Simulation summary

Task: estimate the hybrid DFT (HSE06) result for the B_{i} defect in 4H-carborundum (P63mc, no. 186) (4H phase, +2 charge state, spin-1/2 state, near-C_3v geometry).
Answer: combined contribution of all boron atoms to the net spin magnetisation 0.43 electrons, combined contribution of all carbon atoms to the net spin magnetisation 0.31 electrons and combined contribution of all silicon atoms to the net spin magnetisation 0.26 electrons

Q: What does PBEsol on HSE06 geometries give for the (V_{B} + H_{i}) complex in h-boron nitride (at the measured lattice, charge 0, spin 1, about C2v symmetry)?
A: The combined contribution of all boron atoms to the net spin magnetisation is 0.08 electrons, the combined contribution of all hydrogen atoms to the net spin magnetisation is 0.09 electrons and the combined contribution of all nitrogen atoms to the net spin magnetisation is 1.83 electrons.

Task: estimate the DD-PBE0 on HSE06 geometries result for the (B_{Si} + S_{Si}) complex in diamond cubic elemental silicon (Fd-3m, no. 227) (S = 1/2 center, net charge 0, symmetry ~C3v) (remark: probably depends on the cell's size).
Answer: combined contribution of all boron atoms to the net spin magnetisation 0.24 electrons, combined contribution of all sulfur atoms to the net spin magnetisation 0.03 electrons and combined contribution of all silicon atoms to the net spin magnetisation 0.73 electrons

Task: estimate the r²SCAN on HSE06 geometries result for the (B_{Si} + N_{O}) complex in α-quartz silicon(IV) oxide (q = +1, S = 1/2, approximately C1 symmetry).
Answer: combined contribution of all boron atoms to the net spin magnetisation -0.01 electrons, combined contribution of all nitrogen atoms to the net spin magnetisation 0.66 electrons, combined contribution of all oxygen atoms to the net spin magnetisation 0.34 electrons and combined contribution of all silicon atoms to the net spin magnetisation 0.01 electrons